TPSS run on CaPbF6 (R-3) finished: volume = 12.9 Å3/atom
GGA-PBEsol run on Sc2GeS (R-3m) finished: volume = 18.6 Å3/atom
LAK run on γ′-Co3Ta finished: density of states N(E) averaged over approximately EF ± 0.2 eV = 0.628 states/eV per atom, mean Fermi speed = 2.898 10⁵ m/s
r²SCAN run on RbLiHgF6 (P312) (remark: without LO-TO splitting) finished: highest optical phonon frequency at Γ = 464 1/cm
WC run on SnSi5 (No. 44) (remark: doubtful: it includes the strain energy of another functional's geometry) finished: ΔHf = 0.07 eV atom⁻¹
r²SCAN run on ordered Sr2.5Ca0.5MgAg2 (No. 139) finished: density of states N(E) averaged over approximately EF ± 0.4 eV = 0.754 states/eV per atom, shear modulus (VRH average) = 11.80 GPa, Hill-averaged Young's modulus = 30.93 GPa, C11 = 45.69 GPa, C12 = 17.41 GPa, C13 = 21.33 GPa
GGA-PBEsol run on Ta2Cr2C3 (No. 12), +1% (010) biaxial strain finished: density of states N(E) averaged over approximately EF ± 0.2 eV = 0.476 states/eV per atom, strain energy = 3.783 meV/atom, average in-plane stress (tensile positive) = 5.645 GPa
GAM run on BaMgTl2Cl6 (R-3) finished: lowest optical-branch frequency at the BZ center (negative for an imaginary mode) = 30.43 1/cm, direction-averaged optical dielectric constant = 3.075, mean long-wavelength refractive index = 1.754, signed birefringence (nε − nω) = -0.038
GGA-PBEsol run on ordered ZnSi0.75Ge0.25N2 (No. 1), pressurized to 6 GPa finished: ε(0) = 9.5
GGA-PBEsol run on Ta2CaO6 (No. 12) finished: direction-averaged optical dielectric constant = 4.004, mean long-wavelength refractive index = 2.001
GGA-PBEsol run on Pd5MgAs (No. 123) (remark: without LO-TO splitting) finished: highest optical phonon frequency at Γ = 257 1/cm
HSE run on CoLaP (No. 109), -1.6% (001) biaxial strain (remark: without LO-TO splitting) finished: highest optical phonon frequency at Γ = 320 1/cm
GGA-PBEsol run on GaIn5P4As2 (No. 156) (remark: without LO-TO splitting) finished: highest optical phonon frequency at Γ = 349 1/cm
GGA-PBEsol run on CoK2F2Br2 (No. 12) finished: shear modulus (VRH average) = 12.16 GPa, Hill-averaged Young's modulus = 31.43 GPa, largest single-site spin moment (m_max) = 2.432 Bohr magnetons, Poisson's ratio (Hill) = 0.292, longitudinal wave velocity of the polycrystalline aggregate = 3.382 km/s, vt (polycrystal) = 1.834 km/s
r²SCAN run on GaBP2 (No. 156), +1.5% (0001) biaxial strain (remark: without LO-TO splitting) finished: highest optical phonon frequency at Γ = 736 1/cm
rev-vdW-DF2+SOC run on CuPt2Co (No. 47) finished: magnetization M = 0.62 μB/atom
GGA-PBEsol run on LuY2ScO6 (No. 156) finished: reciprocal of the direction-averaged inverse hole effective mass = 0.916 m_0, shear modulus (VRH average) = 34.76 GPa, Hill-averaged Young's modulus = 97.09 GPa, C11 = 259.9 GPa, C12 = 161.4 GPa
r²SCAN run on Pb3Mg3Se5Te (P3m1) finished: ΔHf = -0.88 eV atom⁻¹
DFT-LDA run on Al4Ru3Fe (No. 123) finished: magnetization M = 0.19 μB/atom
rMS-RPBEl run on ordered Cs0.5Rb0.5S (No. 44) finished: volume = 44.9 Å3/atom
PBE0 run on Al2InP3 (No. 44) finished: calculated Eg = 2.96 eV
DFT-LDA run on GaB2Sb3 (P3m1) finished: density of states N(E) averaged over approximately EF ± 0.2 eV = 0.093 states/eV per atom
rVV10 run on ordered Mo0.5W0.5Se2 (No. 187) (remark: without LO-TO splitting) finished: highest optical phonon frequency at Γ = 330 1/cm
mBJ run on ordered Ba0.5Ca0.5Te (No. 194) finished: calculated Eg = 2.10 eV
DFT-LDA run on Y3Sc2InN6 (P2/m) (remark: doubtful: it includes the strain energy of another functional's geometry) finished: ΔHf = -1.81 eV atom⁻¹
HSE run on ordered BaSe0.75Te0.25 (No. 139), uniaxially strained by +1% along [110], zero transverse strain finished: calculated minimum vertical band gap = 2.654 eV
GGA-PBEsol run on KI2 (No. 12) (remark: without LO-TO splitting) finished: highest optical phonon frequency at Γ = 166 1/cm
r2SCAN-L run on HfZn3 (Pm-3m) (remark: doubtful: it includes the strain energy of another functional's geometry) finished: ΔHf = -0.19 eV atom⁻¹
rigid-ion Morse (force field) run on NiAs-type BaO (P63/mmc), -1% biaxial strain in the (10-10) plane finished: strain energy = 1.307 meV/atom, average in-plane stress (tensile positive) = -1.012 GPa
HSE run on HfSn2GeN4 (No. 8) finished: calculated minimum vertical band gap = 2.276 eV
r²SCAN run on Ni7Mn (No. 225), -0.75% (001) biaxial strain finished: lowest optical-branch frequency at the BZ center (negative for an imaginary mode) = 139.6 1/cm
HSE run on CrZnF6 (No. 148), under uniaxial strain of -2.4% in the [0001] direction finished: mean transverse normal strain = 1.193 %